Computed values

HSE06 ΔSCF on r2SCAN geometries gives P on N's site next to interstitial Ga in wurtzite GaN in P63mc (charge +1, atom: P with 5 Ga at 2.24 to 2.32 Å, part of the defect) (remark: such values missed their lab check, which had only other elements) a ΔEB(P 2p) relative to P_Ga (q = +2) of -5.31 eV.

HSE06 ΔSCF on r2SCAN geometries gives the hydrogen interstitial in zincblende gallium(III) phosphide (charge -1, atom: P with 4 Ga at 2.35 to 2.68 Å, 4.4 Å from the defect) (remark: such values missed their lab check, which had only other elements) a P 2p core-level shift relative to the perfect crystal of -0.70 eV.

HSE06 ΔSCF on r2SCAN geometries gives a defect pair of a substitutional phosphorus atom and a substitutional carbon atom in alpha-germanium (at the measured lattice, charge -1, atom: P with 3 Ge at 2.36 to 2.37 Å, part of the defect) (remark: such values missed their lab check, which had only other elements; one k-point can split like atoms by about 0.3 eV) a ΔEB(P 2p) relative to P_Ge (q = +1) of -1.44 eV.

HSE06 ΔSCF on r2SCAN geometries predicts that a defect pair of the hydrogen interstitial and phosphorus replacing silicon in sinoite (disilicon dinitride oxide) (charge 0, atom: P with 1 H at 1.42 Å, 1 O at 1.61 Å and 3 N at 1.69 to 1.89 Å, part of the defect) (remark: such values missed their lab check, which had only other elements) has a ΔEB(P 2p) relative to P_Si (q = +1) of -1.82 eV.

PBEsol ΔSCF on r2SCAN geometries gives a defect pair of phosphorus replacing silicon and nitrogen replacing carbon in 4H-silicon carbide (4H polytype, charge 0, on the C site with 4 Si at 1.88 to 1.90 Å and the Si site with 4 C at 1.88 to 1.89 Å, atom: P with 3 C at 1.80 to 1.81 Å and 3 Si at 2.50 to 2.52 Å, part of the defect) (remark: such values missed their lab check, which had only other elements) a ΔEB(P 2p) relative to P_Si (q = +1) of -2.00 eV.

r2SCAN ΔSCF predicts that Mg on In's site in zinc-blende InP in F-43m (charge -1, atom: P with 1 Mg at 2.51 Å and 3 In at 2.53 Å, 2.5 Å from the defect) (remark: such values missed their lab check, which had only other elements; one k-point can split like atoms by about 0.3 eV) has a P 2p core-level shift relative to the perfect crystal of -0.59 eV, an initial-state contribution to the P 2p core-level shift relative to the perfect crystal of -0.69 eV and a final-state contribution to the P 2p core-level shift relative to the perfect crystal of 0.10 eV.

HSE06 ΔSCF on r2SCAN geometries predicts that a defect pair of phosphorus replacing silicon and germanium replacing silicon in beta-silicon nitride (charge -1, atom: P with 3 N at 1.73 to 1.77 Å, part of the defect) (remark: such values missed their lab check, which had only other elements) has a ΔEB(P 2p) relative to P_Si (q = +1) of -3.45 eV.

PBEsol ΔSCF on r2SCAN geometries predicts that a defect pair of the oxygen interstitial and phosphorus replacing germanium in zincblende SiGe in F4̄3m (an ordered alloy, charge +1, atom: P with 4 Si at 2.29 to 2.37 Å and 1 O at 2.80 Å, part of the defect) (remark: such values missed their lab check, which had only other elements; one k-point can split like atoms by about 0.3 eV) has a ΔEB(P 2p) relative to P_Ge (q = +1) of -0.20 eV.